Calculated properties

Compound	Space group	Theory	Result
Ba6Fe4O15Y2	P2/c	r²SCAN+U	hydrostatic pressure coefficient of the energy gap -11.3 meV/GPa; computed slope of Eg versus the natural logarithm of volume 1.05 eV; computed direct-gap volume deformation potential aV 1.05 eV; volume dependence of the magnetic moment, ∂ln m/∂ln V 0.07; K 92.9 GPa
CaMg2Pt	Pnma	r2SCAN meta-GGA	partial DOS of Ca 3d states at EF per eV and Ca atom 0.52; partial DOS of Pt 5d states at EF per eV and Pt atom 0.15
B2Ni5P	I4/mcm	r2SCAN meta-GGA	avg. Bader charge (Ni) 0.20 e; avg. Bader charge (B) -0.27 e; avg. Bader charge (P) -0.47 e
AuGe3Te4Y8	R-3m	r²SCAN+rVV10	unscreened plasma energy of the conduction electrons 2.01 eV; minimum Drude plasma frequency over polarization directions 1.87 eV; lowest plasmon frequency 14.91 eV; solar-weighted absorptance of an optically thick sample 62 %; daylight transmittance of a 10 nm film 42 %; width of the hyperbolic region 0.00 eV